DFT results

* near-interfacial V_O (H added) in HfO$_{2}$/Si(001), 0.3 Å into the amorphous HfO2 from interface 1, the upper (001) face of Si against HfO2: r²SCAN (remark: one site in one model; the defect moves or rebonds away from this site; a nearby site is lower; the passivant doesn't stay bonded at the defect; includes a wider rearrangement of the stack; not checked against measurements) binding energy (positive if bound) relative to interstitial H 6.9 Å into the amorphous HfO2 (Fermi level at the VBM of Si) 1.55 eV, binding energy (positive if bound) relative to interstitial H 6.9 Å into the amorphous HfO2 (Fermi level at mid-gap of Si) 0.80 eV